Computed values

| crystal | space group | case | functional | remark | result |
|---|---|---|---|---|---|
| α-quartz silicon dioxide | #154 | Sn–O defect pair (Sn_Si–O_i), C1 geometry, q = 0 | RPBE at r2SCAN's lattice | - | bond length O-O (at the defect) 1.528 Å |
| α-aluminum oxide | - | La–O defect pair (La_Al–O_i), C1 geometry, q = +1 | r2SCAN meta-GGA | - | bond length O-O (at the defect) 1.351 Å; net spin moment 1 μB |
| amorphous HfO2 with 6.7 OH per nm² | - | surface O atom (bonded to O and 3 Hf; 4.6 Å below the adsorbate-free surface's top heavy atom; one of 2 alike) beside reacted ClF3 (split into ClF (with no bond to the surface) and 2 × F (on Hf)), coverage 0.84 per nm² | r2SCAN+rVV10 | one small patch, and a learned potential made the glass; other products may be lower | bond length O-O 1.46 Å; shortest bond length O-Hf 2.26 Å; longest bond length O-Hf 2.48 Å |